Calculated properties

Ti3Cu2In3 intermetallic (space group P-62m), biaxially strained by -0.8% in the (0001) plane
functional: HSE
density of states N(E) averaged over approximately E_F ± 0.2 eV: 0.367 states/eV per atom
spin polarization ratio near the Fermi energy: -77.81 %
maximum atom-resolved spin moment: 0.321 μ_B
strain energy: 1.314 meV per atom
direction-averaged in-plane stress σ_ip (positive for tension): -1.335 GPa

Sc2Se3 (space group Immm), on the lattice of Ag2Se3
functional: HSE
density of states N(E) averaged over approximately E_F ± 0.2 eV: 0.543 states/eV per atom

Mo2V2C3 (space group R3m), at 4 GPa
functional: GGA-PBEsol
density of states N(E) averaged over approximately E_F ± 0.2 eV: 0.564 states/eV per atom

LaNiCuSi2 (space group P4/nmm), +0.5% biaxial strain in the (001) plane
functional: r²SCAN
density of states N(E) averaged over approximately E_F ± 0.2 eV: 0.372 states/eV per atom
strain energy: 0.466 meV per atom
direction-averaged in-plane stress σ_ip (positive for tension): 0.958 GPa

V2CrFe intermetallic (space group Fm-3m), +1.5% [110]/[001] shear strain
functional: r2SCAN+rVV10
density of states N(E) averaged over approximately E_F ± 0.2 eV: 0.337 states/eV per atom
mean Fermi velocity ⟨v_F⟩: 3.410 10⁵ m/s

AgPd4Sn intermetallic (space group F-43m), constrained to the AgCu4Sn lattice
functional: DFT-LDA
density of states N(E) averaged over approximately E_F ± 0.2 eV: 0.511 states/eV per atom

zirconium titanium bismuth antimonide Zr2Ti2BiSb (space group I4mm)
functional: HSE
density of states N(E) averaged over approximately E_F ± 0.2 eV: 0.485 states/eV per atom
arithmetic mean of the Voigt and Reuss shear moduli: 46.06 GPa
VRH Young's modulus: 122.5 GPa
elastic stiffness coefficient c11: 165.8 GPa
elastic stiffness coefficient c12: 102.3 GPa
elastic stiffness coefficient c13: 92.02 GPa

calcium vanadium chromium boride CaVCrB6 (space group Imm2), biaxially strained by +0.8% in the (001) plane
functional: HSE12s
density of states N(E) averaged over approximately E_F ± 0.2 eV: 0.305 states/eV per atom
strain energy: 1.740 meV per atom
direction-averaged in-plane stress σ_ip (positive for tension): 3.694 GPa